We ran PBE+D3(BJ) on a sheet of Sb₂SSeTe and found that its heat of formation is -0.16 eV per atom.
We ran r2SCAN on AgCuNiSn [Pm] (2 + 2 superlattice) (remark: doubtful: it includes the strain energy of another functional's geometry) and found that its heat of formation is 0.10 eV per atom.
We ran PW91 on Ta₂SiGe [Pmm2] and found that its atomic volume is 16.7 Å³ per atom.
When TaNbN₂ [Pmm2] (2:2 superlattice) is calculated with LDA (remark: doubtful: it includes the strain energy of another functional's geometry), the heat of formation is -1.75 eV per atom.
When ZnCdTe₂ [P3m1] (3:3 superlattice) is calculated with PBE, the electron effective mass m* is 0.06 m₀.
When a sheet of InGaTe₂ (2L, θ = 180°, Te atop Te) is calculated with LDA, the calculated E_g^dir is 1.053 eV.
When a sheet of cobalt ditelluride (two monolayers in the same orientation, tellurium above tellurium) is calculated with PBEsol, the work function Φ is 4.86 eV.
When InGa₂PSb₂ [P3m1] is calculated with PBE+D3, the atomic volume is 28.6 Å³ per atom.